RPBE//r²SCAN+rVV10 predicts that the reaction Al* + 3 F* + 2 Sn(acac)2(g) → Al vacancy + AlF(acac)2(g) + 2 SnF(acac)(g) at a top Al atom (originally bonded to 6 F) on six-coordinate site of α-AlF3(01-12) (1.92 nm² cell) (remark: r2SCAN+rVV10 missed its lab check on which materials etch) has an energy change of the overall reaction per etched atom of 1.67 eV.